compound  space group  system  functional  remark  ⁹¹Zr nuclear quadrupole coupling constant (NQCC) [MHz]  net unpaired spin inside the atomic Voronoi polyhedron [electrons]
monoclinic ZrO2  P21/c  Ga on Zr's site next to Hf on Zr's site, charge 0, spin 1/2, about C1 symmetry, nucleus: Zr with 7 O at 2.05 to 2.29 Å, 2.29 Å from the atom with the most spin  r2SCAN on HSE06 geometries  a lower, rearranged state exists  -33.8  -0.013
HfZrO4  Pc  Sc on Hf's site next to Sc on Hf's site, polar orthorhombic phase, Hf and Zr in alternate (001) planes, charge -1, spin 1/2, about C1 symmetry, nucleus: Zr with 7 O at 2.04 to 2.25 Å, 2.25 Å from the atom with the most spin  PBEsol on HSE06 geometries  this charge is never the stable one  -27.4  -0.009